DFT results

CuSc3 (Pnma, #62) / DFT-r2SCAN / volume: 20.9 Å³/atom
Cr8Co (I4/mmm) / DFT-r2SCAN (remark: doubtful) / formation energy: 0.29 eV/atom
Ta5W3 (P4/mmm, #123) / DFT-PBEsol / formation energy: -0.08 eV/atom
Mn2CoGe (P4/mmm), In substituting for Ge, 1 in 8 / DFT-PBEsol / density of states within about 0.4 eV of the Fermi level: 0.950 states/eV per atom / spin polarisation near the Fermi level: -5.44 % / net spin moment of the cell: 41.9 μB / largest spin moment on one atom: 2.322 μB
Co2GeMn (Fm-3m, #225) / AM05 / density of states within about 0.4 eV of the Fermi level: 0.438 states/eV per atom / spin polarisation near the Fermi level: 54.55 % / largest spin moment on one atom: 2.891 μB; vs experiment: ordered moment 3.61 μB (for Mn, spin moment, neutron scattering)
LuO4Y (Cm, #8), (010) facet, 7.3 Å thick film / DFT-HSE06 / surface energy: 1.40 J/m2
Ag8Au (I4/mmm, #139), (110) facet, 6.1 Å thick film / r²SCAN+SOC (remark: doubtful: the k-mesh, or the interpolation on it, may be too coarse) / density of states within about 0.2 eV of the Fermi level: 0.324 states/eV per atom
Fe3O4 (Amm2, #38) / HISS / largest spin moment on one atom: 4.041 μB; vs experiment: Fe3O4 (Fd-3m): ordered moment 4 μB (powder, for Fe, 298 K, A (tetrahedral) site, room temperature uncertain)